Computed values

At the r²SCAN level, the 119Sn Mössbauer effect in Ba2SnTaO6 (I4/m) shows an isomer shift at Sn nuclei (CaSnO3 or SnO2 standard) of 2.44 mm/s, a Mössbauer quadrupole splitting of tin of -0.03 mm/s, a Vzz(Sn) of 0.42 ×10²¹ V/m² and a η of the EFG at Sn of 0.00.
According to r²SCAN, CaMgNi2Ge2 (P-3m1) has a Vzz(Ca) of -0.89 ×10²¹ V/m², a η of the EFG at Ca of 0.00, a magnitude of the Ca quadrupole coupling constant of 0.883 MHz, a highest-frequency Ca NQR line of 0.189 MHz, a Vzz(Mg) of 1.46 ×10²¹ V/m² and a η of the EFG at Mg of 0.00.
According to r²SCAN, YMg4Ag (Pmma) has a DOS at the Fermi level of 0.49 per eV per atom.
At the r²SCAN+U level, Fr2Pu3O8(TeO3)2 (P-1) shows an average Bader volume of Fr of 42.2 Å3, an average Bader volume of Pu of 14.1 Å3, an average Bader volume of Te of 23.8 Å3 and an average Bader volume of O of 16.4 Å3.
According to r²SCAN+U, MgV4O10 (Amm2) has a band gap pressure coefficient of -10.9 meV/GPa, a calculated V(dE_g/dV) of 0.77 eV, a calculated rate of change of the minimum vertical gap with the natural logarithm of volume of 0.78 eV, a slope of ln(magnetic moment) vs. ln(volume) of 0.24 and a bulk modulus of 70.4 GPa.
At the r²SCAN level, NaYbSe2 (R-3m) shows an average Bader volume of Na of 9.6 Å3, an average Bader volume of Yb of 15.3 Å3 and an average Bader volume of Se of 37.7 Å3.
At the r²SCAN+rVV10 level, tristrontium dibismuthide (I-42d) shows a closest Sr–Bi contact distance of 3.29 Å.
According to r²SCAN+rVV10, Gd2SnAt2 (P-3m1) has a closest Gd–Sn contact distance of 3.07 Å and a closest Gd–At contact distance of 3.28 Å.
According to r²SCAN+rVV10, alumohydrocalcite (CaAl2(CO3)2(OH)4·4H2O) has a ΔHf of -1.73 eV per atom.
At the HSE level, RbNbNiS3 (P21/m) shows a calculated band gap of 0.00 eV.
According to r²SCAN, FeAgZn4 (P4/mmm) has a plasma frequency of 7.19 eV, an RMS Fermi velocity of 10.0 ×10⁵ m/s, an electrical resistivity times electron MFP of 10.9 ×10⁻¹⁶ Ω m², a minimum plasma frequency of 7.06 eV, an ωp,max of 7.25 eV and a product of bulk resistivity and mean free path (ρ0λ) along the optimal axis of 10.5 ×10⁻¹⁶ Ω m².
According to r²SCAN, Y2FeAuC (P4/mmm) has an Y 4d projected DOS at the Fermi level (states/eV per Y atom) of 0.43, a Fe 3d projected DOS at the Fermi level (states/eV per Fe atom) of 0.31, an Au 5d projected DOS at the Fermi level (states/eV per Au atom) of 0.055 and a C 2p projected DOS at the Fermi level (states/eV per C atom) of 0.061.